Calculated properties

[HSE06 on r2SCAN geometries] In-Ga-Zn oxide (amorphous, 2:1:1 metal atomic ratio), Ga atom (bonded to 4 O; 3.26 Å from the defect) at an O vacancy (charge 0; the missing O was bonded to 3 In and 1 Zn; nearest metals In at 1.8 Å, Zn at 2.1 Å, In at 2.3 Å, In at 2.3 Å and Ga at 3.3 Å) (remark: such values missed their lab check; a learned potential made the glass; the sign means little, as η is near 1): ⁷¹Ga NMR quadrupolar coupling parameter C_Q = 16.2 MHz
[HSE06 on r2SCAN geometries] indium gallium oxide (amorphous, 1 In per 5 Ga), Ga atom (bonded to 4 O; 3.25 Å from the defect) at an O vacancy holding one H (charge -1; as H on metal; the missing O was bonded to 1 In and 2 Ga; nearest metals Ga at 1.7 Å, In at 1.8 Å, Ga at 2.2 Å, Ga at 3.2 Å and Ga at 3.3 Å) (remark: such values missed their lab check; a learned potential made the glass; metals trap two of the electrons, and in HSE06 such forms are almost never as stable as charge +1): ⁷¹Ga NMR quadrupolar coupling parameter C_Q = 12.0 MHz
[r2SCAN with semicore states] amorphous In-Ga-Zn oxide (In:Ga:Zn = 3:1:1), Ga atom (bonded to 5 O at 1.87 to 2.09 Å), defect-free, quenched sample 7 (remark: such values missed their lab check; a learned potential made the glass): ⁷¹Ga NMR quadrupolar coupling parameter C_Q = -29.1 MHz
[LAK on r2SCAN geometries] In-Ga-Zn oxide (amorphous, 1:4:1 metal atomic ratio), Ga atom (bonded to 5 O; to 4 O without the defect; 2.48 Å from the defect) at an O vacancy holding two H (charge +2; as one H on metal and a hydroxyl; the missing O was bonded to 2 Ga and 1 Zn; nearest metals Ga at 1.8 Å, Ga at 1.9 Å, Zn at 2.6 Å, Ga at 2.9 Å and Ga at 3.7 Å) (remark: such values missed their lab check; a learned potential made the glass): ⁷¹Ga NMR quadrupolar coupling parameter C_Q = 13.3 MHz
[r2SCAN with semicore states] gallium zinc oxide (amorphous, 1 Ga per 2 Zn), Ga atom (bonded to 4 O at 1.79 to 1.89 Å), non-defective cell, melt-quench realization 5 (remark: such values missed their lab check; a learned potential made the glass; the sign means little, as η is near 1): ⁷¹Ga NMR quadrupolar coupling parameter C_Q = -20.4 MHz
[LAK on r2SCAN geometries] indium gallium oxide (amorphous, 3 In per 1 Ga), Ga atom (neighbours O at 1.86, 1.88, 1.90, 2.00 and 2.15 Å; nearest metal Ga at 2.96 Å; 2.19 Å from the defect) at an O vacancy (charge +2; the missing O was bonded to 3 In and 1 Ga; nearest metals In at 2.0 Å, In at 2.0 Å, Ga at 2.2 Å, In at 2.6 Å and Ga at 3.7 Å) (remark: such values missed their lab check; a learned potential made the glass; the sign means little, as η is near 1): ⁷¹Ga NMR quadrupolar coupling parameter C_Q = 13.3 MHz, EFG asymmetry parameter η = 0.97
[LAK on r2SCAN geometries] amorphous Ga₂O₃ (a-Ga₂O₃), Ga atom (bonded to 5 O; 3.77 Å from the defect) at an O vacancy holding one H (charge +1; as H on metal; the missing O was bonded to 3 Ga; nearest metals Ga at 2.0 Å, Ga at 2.0 Å, Ga at 2.2 Å, Ga at 3.1 Å and Ga at 3.3 Å) (remark: such values missed their lab check; a learned potential made the glass): ⁷¹Ga NMR quadrupolar coupling parameter C_Q = 29.0 MHz
[LAK on r2SCAN geometries] gallium zinc oxide (amorphous, 2 Ga per 1 Zn), Ga atom (bonded to 5 O; 3.85 Å from the defect) at an O vacancy with one H 3.0 Å away (charge -1; as H on metal; the missing O was bonded to 2 Ga and 2 Zn; the metals nearest to the vacant site are Ga at 1.1 Å, Ga at 1.7 Å, Zn at 2.5 Å, Ga at 3.2 Å and Zn at 3.4 Å) (remark: such values missed their lab check; a learned potential made the glass; metals trap two of the electrons; includes a lasting rearrangement of the glass; the sign means little, as η is near 1): ⁷¹Ga NMR quadrupolar coupling parameter C_Q = 6.1 MHz